reaction IrO(cod)* → Ir(cod)* + O* on Ir(211), cod: 1,5-cyclooctadiene by harmonic transition-state theory on RPBE//rev-vdW-DF2 => decadic logarithm of the forward rate coefficient in s⁻¹ at 200 °C 10.9, decadic logarithm of the forward rate coefficient in s⁻¹ at 300 °C 11.4, decadic logarithm of the forward rate coefficient in s⁻¹ at 400 °C 11.7, log10(k_rev/s⁻¹) at 300 °C, per site at unit coverages 2.3
reaction I2* → 2 I* on Al-terminated γ-TiAl(110) by harmonic transition-state theory on r2SCAN+rVV10//rev-vdW-DF2 (remark: the same calculation in rev-vdW-DF2 missed its lab check on barriers; the saddle is mainly another motion than the bond's breaking; the slab's lower magnetic state isn't used) => decadic logarithm of the forward rate coefficient in s⁻¹ at 200 °C 10.3, decadic logarithm of the forward rate coefficient in s⁻¹ at 300 °C 10.6, decadic logarithm of the forward rate coefficient in s⁻¹ at 400 °C 10.9, log10(k_rev/s⁻¹) at 300 °C, per site at unit coverages -5.1, common logarithm of the reaction probability per molecule striking the surface from the gas at 300 °C 0.0